First-principles data

Q: What does PBEsol give for Na incorporated on the K sublattice (Na_K) in tetragonal perovskite KNbO3 (1 in 8)?
A: The calculated largest gap near EF is 1.584 eV and the calculated energy gap between occupied and unoccupied states is 1.584 eV.

Q: What does r²SCANh give for Li2B2S5 (space group Cmcm, #63)?
A: The calculated largest gap near EF is 3.396 eV and the calculated energy gap between occupied and unoccupied states is 3.396 eV.

Q: What does HISS give for a neutral F vacancy (V_F) in PdAg2F6 (space group P-31m, #162) (27-atom cell)?
A: The calculated largest gap near EF is 2.265 eV, the calculated energy gap between occupied and unoccupied states is 2.265 eV, the net spin magnetisation per cell is 1 μ_B and the maximum spin magnetic moment on a single atom is 0.636 μ_B.

Q: What does PBEsol give for P incorporated on the O sublattice (P_O) (4-fold site) in fergusonite LuNbO4 (space group C2/c, #15) (3.12% P) (remark: doubtful)?
A: The calculated largest gap near EF is 1.233 eV.

Q: What does HSE12 give for a neutral Be vacancy (site 2 of 2) in BeZnSe2 (space group Cm) (32-atom cell)?
A: The calculated largest gap near EF is 3.164 eV, the calculated energy gap between occupied and unoccupied states is 0.000 eV and the maximum spin magnetic moment on a single atom is 0.364 μ_B.

Q: What does HSE06 give for O incorporated on the F sublattice (O_F) (site 1 of 3) in a sheet of In3SeF7 (1 in 21)?
A: The calculated largest gap near EF is 3.713 eV, the calculated energy gap between occupied and unoccupied states is 0.127 eV, the net spin magnetisation per cell is 1 μ_B and the maximum spin magnetic moment on a single atom is 0.278 μ_B.

Task: estimate the MS-B86bl result for KYRuH6 (space group F-43m, #216).
Answer: calculated largest gap near EF 2.693 eV and calculated energy gap between occupied and unoccupied states 2.693 eV

Q: What does B1WC give for Cl substituting for S (site 1 of 3) in Cs2Ag2ZrS3Se (space group P1) (1 in 12)?
A: The calculated largest gap near EF is 1.671 eV, the calculated energy gap between occupied and unoccupied states is 1.029 eV, the net spin magnetisation per cell is 1 μ_B and the maximum spin magnetic moment on a single atom is 0.257 μ_B.

Task: estimate the r²SCAN0 result for Cd incorporated on the Ge sublattice (Cd_Ge) in Ge2As2Te5 (space group P-3m1, #164) (12.5% Cd).
Answer: calculated largest gap near EF 1.255 eV and calculated energy gap between occupied and unoccupied states 1.255 eV

Q: What does HSE06 give for a neutral Te vacancy (V_Te) (site 6 of 6) in Mg2Zn5STe6 (space group R3m, #160) (42-atom cell) (remark: doubtful: the cells may differ in a second way, such as a distortion that only some of them made, so their differences needn't come from the stated change)?
A: The calculated largest gap near EF is 2.012 eV and the calculated energy gap between occupied and unoccupied states is 2.012 eV.

Q: What does CAM-B3LYP give for the neutral O self-interstitial (O_i) in CdZn2O3 (space group P2_1, #4) (24-atom cell)?
A: The calculated largest gap near EF is 5.209 eV and the calculated energy gap between occupied and unoccupied states is 5.209 eV.

Task: estimate the BLYP result for Sn incorporated on the P sublattice (Sn_P) in Sr2P2O7 (space group C2/m, #12) (25% Sn).
Answer: calculated largest gap near EF 3.914 eV and calculated energy gap between occupied and unoccupied states 0.000 eV

Task: estimate the r2SCAN result for a neutral N vacancy (V_N) (site 3 of 5) in InAl5N5P (space group Cm, #8) (36-atom cell).
Answer: calculated largest gap near EF 0.282 eV and calculated energy gap between occupied and unoccupied states 0.000 eV

Measurements on As2Te3 (C2/m) find a band gap of 1.0 eV (monoclinic, 0 K).
Q: What does HSE06+D3(BJ) give for monoclinic As2Te3?
A: The calculated largest gap near EF is 0.529 eV and the calculated energy gap between occupied and unoccupied states is 0.529 eV.

Task: estimate the HSE06 result for C incorporated on the N sublattice (C_N) (next to 4 Ti) in ZrTi2N2O3 (space group C2/m, #12) (1 in 12).
Answer: calculated largest gap near EF 1.421 eV, calculated energy gap between occupied and unoccupied states 1.421 eV, net spin magnetisation per cell 1 μ_B and maximum spin magnetic moment on a single atom 0.507 μ_B

Q: What does PBEsol+D3(BJ) give for I substituting for S (site 3 of 8) in Cd5Hg3S8 (space group P3m1) (1 in 24) (remark: doubtful)?
A: The calculated largest gap near EF is 0.219 eV.